- aqueous etch step in which H2O cleaves the Ge-Ge bond of GeH2(OH)-GeH3 (cluster model of Ge) with assistance from NH3, 3 further explicit waters, etchant at 1 mol/L, an alternative to the lowest path found, direct path with no adduct: LC-ωPBE-D3(BJ)/SMD//B3LYP-D4 (remark: this method missed its lab check; ωB97M-V's barriers for Ge and SiGe are far above those from measured etch rates) largest free energy barrier at 25 °C measured from the reactants or any preceding minimum 122.7 kJ mol⁻¹
- the aqueous cleavage of the Nb-O bond of NbO(OH)2-ONbO(OH)2 (a cluster model of Nb2O5) by H3PO4, 3 further explicit waters, etchant at 1 mol/L, a path on which the metal first binds the new group: LC-ωPBE-D3(BJ)/SMD//B3LYP-D4 (remark: this method missed its lab check; the metal has fewer neighbors than in many solids, so may react far more easily than its film; the metal may hold too few waters; ωB97M-V's barriers on metals are below measured ones; forms with a further bridge, which can be much lower, were left out) largest free energy barrier at 25 °C measured from the reactants or any preceding minimum 36.2 kJ mol⁻¹, log10 of the reaction rate per bond in 1/s from the Eyring equation at 25 °C with 1 M etchant 6.4
- Cd–Se bond oxidation in Cd(OH)(H2O)2-SeH (CdSe cluster model) by aqueous H2O2, 3 further explicit waters, etchant at 1 mol/L, a second alternative to the lowest path found, multistep oxidation: ωB97M-V/SMD//B3LYP-D4 (remark: this method missed its lab check; the vibrations don't confirm a saddle; probably too high, as this functional overestimates saddles with a long O-O bond; the metal has fewer neighbors than in many solids, so may react far more easily than its film; the metal may hold too few waters; ωB97M-V's barriers on metals are below measured ones) largest free energy barrier at 25 °C measured from the reactants or any preceding minimum 125.5 kJ mol⁻¹
- Si–H bond cleavage in the silicon cluster model Si(SiH3)3-H by OH⁻ in aqueous solution, 2 further explicit waters, etchant at 1 mol/L, associative path: PBE0-D3(BJ)/SMD//B3LYP-D4 (remark: this method missed its lab check) largest free energy barrier at 25 °C measured from the reactants or any preceding minimum 62.1 kJ mol⁻¹, log10 of the reaction rate per bond in 1/s from the Eyring equation at 25 °C with 1 M etchant 1.9